## Y$_2$RhAl$_4$Ge$_2$ (I4/mmm, no. 139)
r2SCAN results
formation enthalpy: -0.8 eV per atom